Simulation summary

compound & symmetry & system & functional & result \\
\hline
MnTa$_{2}$B$_{2}$ & No. 127 & - & DFT (r2SCAN) & shear elastic modulus 205 GPa; modulus of elasticity 485 GPa \\
ZrO2 & Pca21 & interstitial Li & r2SCAN, against HSE06's band edges & donor CTL below the CB minimum 0.71 eV; trap depth of the deepest defect level, relative to the nearest band edge 0.71 eV \\
Ta$_{4}$Ca$_{5}$O$_{15}$ & No. 165 & - & hybrid DFT (HSE06) & calculated energy gap 5.3 eV \\
Ti5Rh6Al & Immm & (012) surface & DFT (r2SCAN) & work function 3.8 eV \\